{"formula": "Mg2C", "sg": "Fm-3m", "case": "Cd substituting for Mg, 1 in 32", "xc": "DFT-r2SCAN", "unit cell dimension a [Å]": 5.434, "mean distance between the dopant and its 4 nearest neighbours [Å]": 2.454, "relative change in volume per atom [%]": 0.655}
{"formula": "Mo₅RuAl₂", "sg": "P4̄m2", "xc": "DFT-r2SCAN", "unit cell dimension a [Å]": 4.914, "c [Å]": 4.940}
{"formula": "Ti₅V₂C₃", "sg": "R3̄m", "xc": "DFT-r2SCAN", "unit cell dimension a [Å]": 2.985, "c [Å]": 49.46}
{"formula": "Ge₈S₃Se₄Te", "sg": "Pm", "xc": "r²SCAN+rVV10", "unit cell dimension a [Å]": 9.025, "cell parameter along the b axis [Å]": 3.775, "c [Å]": 10.98}